Simulation summary

## conversion of the ring species cyclo[CH(O)CH2CH2CHCHCH]* to cyclo[CH(O)CH2CHCHCHCH]* with release of H* onto Ru(10-15)
harmonic transition-state theory on rev-vdW-DF2 results
remark: this method missed its lab check on barriers
lg(k_fwd/s⁻¹) at 200 °C: 12.0
lg(k_fwd/s⁻¹) at 300 °C: 12.2
lg(k_fwd/s⁻¹) at 400 °C: 12.3
300 °C reverse rate constant per site at unit coverages, log10(k/s⁻¹): 6.7

## protonation of adsorbed acac by CH3CH2OH* to form Hacac* and CH3CH2O* on Mo(110), Hacac: acetylacetone (enol), acac: acetylacetonate
harmonic transition-state theory on rev-vdW-DF2 results
remark: this method missed its lab check on barriers; a lower minimum lies just before the saddle
common logarithm of the rate constant of the forward reaction in s⁻¹ per site, at 200 °C and unit coverages: 11.6
common logarithm of the rate constant of the forward reaction in s⁻¹ per site, at 300 °C and unit coverages: 11.7
common logarithm of the rate constant of the forward reaction in s⁻¹ per site, at 400 °C and unit coverages: 11.7